Compound; Space group; Theory; Magnetization M [μB/atom]
Mn-Zn-Al compound MnZn6Al; No. 123; DFT (r2SCAN); 0.00
La2Y3Si4; P21/c; DFT (r2SCAN); 0.12
Na(NO3)2(O2); No. 2; r²SCAN+rVV10; 0.00
radium yttrium plutonium oxide Ra2YPuO6; No. 225; r²SCAN+U; 0.00
rubidium yttrium niobium sulfide Rb3Y3NbS8; No. 166; r²SCAN+rVV10; 0.00
manganese palladium telluride MnPdTe6; No. 148; r²SCAN+rVV10; 0.32
Fe-Rh-Cu compound Fe2Rh5Cu; No. 139; DFT (r2SCAN); 1.16
Heusler Co2ZnGe; -; DFT (r2SCAN); 0.00
Fe-Co-Ni compound Fe2Co3Ni4; No. 12; DFT (r2SCAN); 1.55
TiCr3Ni12; P4/mmm; DFT (r2SCAN); 0.42
cesium copper manganese chloride Cs3Cu2MnCl8; No. 11; r²SCAN+U+rVV10; 0.29
uranium plutonium phosphide UPu3P4; No. 221; DFT (r2SCAN); 0.00
thallium silver uranium sulfide TlAgUS3; No. 63; r²SCAN+rVV10; 0.33
Sc-Zr compound Sc3Zr; No. 44; DFT (r2SCAN); 0.26
Fe3O2(O2)3; No. 166; r²SCAN+U; 0.00
La-Fe-Au compound La3FeAu; No. 12; DFT (r2SCAN); 0.00
Ba-Ca-Mg compound BaCa14Mg; No. 38; DFT (r2SCAN); 0.02
potassium strontium plutonium oxide KSr2PuO6; No. 14; DFT (r2SCAN); 0.10
chromium iron boride CrFeB; No. 46; DFT (r2SCAN); 0.00
copper manganese zirconium sulfide Cu2MnZrS4; No. 121; DFT (r2SCAN); 0.00
strontium calcium manganese oxide SrCaMn2O6; No. 26; r²SCAN+U; 0.00
Zn2Mn(PO4)2; No. 14; r²SCAN+U; 0.00
Ti20Al3Si9; Pm; DFT (r2SCAN); 0.00
FeAgSb6; C2/m; r²SCAN+rVV10; 0.09